Calculated properties

Compound; Space group; Case; Method; Remark; Result
monoclinic Mn2NiPd9Ga2; No. 8; close pair; MACE-MPA-0 (machine-learned potential); -; defect–defect interaction energy (negative if attractive) 0.214 eV
(010)-oriented monoclinic Tl2Cu2HfSe4 surface; No. 12; 7.7 Å film; HSE06; -; calculated energy band gap 1.8 eV
Cr3Si-type Ti3Pt; -; Ta atom occupying a Ti lattice site (Ta_Ti), 1 in 24; optB88-vdW; doubtful: it includes the strain energy of another functional's geometry; energy of substitution 0.2 eV
rhombohedral Mg4Au3Cu; No. 166; neutral Au-site vacancy (V_Au) (8-fold site), 32-atom cell; r²SCAN; -; average DOS within approximately ±0.4 eV of the Fermi level 0.278 states/eV per atom
tetragonal Pd4Cu3As; No. 139; P atom occupying an As lattice site (P_As), 1 in 4; HSE06; -; energy of substitution 0.1 eV
3R-CuInO2; -; Mn atom occupying a Cu lattice site (Mn_Cu), 1 in 7; HSE06; doubtful: the moment doesn't fit the electron count, so bands are partly filled on this k-mesh; "calculated width of the largest electronic gap close to E_F 1.088 eV; calculated electronic gap between occupied and empty levels 0.000 eV; total spin magnetic moment of the cell 4.25 μB; max. atomic spin moment m_s 4.221 μB"
monoclinic SnPb5S3Te3; No. 8; -; PBEsol; -; formation energy -0.4 eV atom⁻¹
triclinic Na3Cu3P2Se4S4; No. 1; -; PET-OMat-S+D3(BJ) (machine-learned potential); -; formation energy -0.5 eV atom⁻¹
tetragonal Mg2ZrRh4Ge; No. 123; Hf atom occupying a Zr lattice site (Hf_Zr), 1 in 4; MS1; -; energy of substitution -0.3 eV
Rh4As4Te3Se; R3; -; HSE06; -; bulk elastic modulus 139 GPa
hexagonal Hf4AuGaN2; No. 187; -; r²SCAN; -; atomic volume 16 Å^3/atom
hexagonal InGaSTe; No. 187; P atom occupying a Te lattice site (P_Te), 1 in 8; r2SCAN+rVV10; doubtful; "total spin magnetic moment of the cell 0.000 μB; max. atomic spin moment m_s 0.000 μB"
trigonal HfNi3Zn2; No. 164; -; PBEsol; -; bulk elastic modulus 169 GPa
Cu5AuAg2In6Sn2; Fmm2; -; PET-MAD-S 1.6 (machine-learned potential); -; atomic volume 19 Å^3/atom
tetragonal Sc2Cu2Sn; No. 127; -; PBEsol; -; average DOS within approximately ±0.2 eV of the Fermi level 0.475 states/eV per atom
Ga3Al2As5; I-4m2; Ge substituting for Ga (site 2 of 2), 1 in 9; r²SCAN; -; energy of substitution 1.8 eV
cubic Mg3Ga; No. 221; -; HSE06; doubtful: it includes the strain energy of another functional's geometry; formation energy -0.1 eV atom⁻¹
tetragonal Fe2PtNi; No. 139; neutral Ni-site vacancy (V_Ni), 32-atom cell; PBEsol; -; "average DOS within approximately ±0.4 eV of the Fermi level 0.828 states/eV per atom; electron spin polarization in an energy window around E_F -27.91 %; total spin magnetic moment of the cell 50.9 μB; max. atomic spin moment m_s 2.783 μB"
trigonal Sb4AsTe7; No. 164; -; rVV10; -; formation energy -0.1 eV atom⁻¹
triclinic TlPb5Sn2S4Se4; No. 1; middle pair; PBEsol; -; defect–defect interaction energy (negative if attractive) 0.032 eV
monoclinic ScBi2SbTe6; No. 6; -; PET-OMAD-S+D3(BJ) (machine-learned potential); -; "arithmetic mean of the Voigt and Reuss shear moduli 26.44 GPa; isotropic Young's modulus in the Voigt–Reuss–Hill (VRH) scheme 66.13 GPa; VRH Poisson's ratio 0.250"
(110)-oriented tetragonal Y3Cu surface; No. 123; 9.8 Å film; r2SCAN+SOC; -; vacuum work function 2.9 eV
tetragonal VGeO4; No. 109; -; r²SCAN; doubtful; effective mass of electrons 2.55 m_0
trigonal Ba3Zr2TaO9; No. 164; Y atom occupying a Zr lattice site (Y_Zr), 1 in 4; vdW-DF3-opt2; doubtful: it includes the strain energy of another functional's geometry; energy of substitution -0.6 eV